Computed values

GGA-PBEsol gives the barium silver nitride BaAgN (C2/c) (+1.2% uniaxial strain along [010]) an E_strained − E_unstrained of 0.535 meV per atom and a stress along the uniaxial loading direction (positive for tension) of 0.705 GPa.
HSE predicts that the iron chromium oxide Fe2Cr3O12 (P21/c) (on the lattice of Fe2Se3O12) has a magnetic moment per atom of 0.6 μB per atom.
SCAN0 gives SrLuCuS2Se (Cmcm) a computed lowest direct band-gap energy E_dir of 3.156 eV.
MACE-MPA-0 (machine-learned potential) gives TaCrNb2C4 (C2/m) a volume per atom of 11 A^3/atom.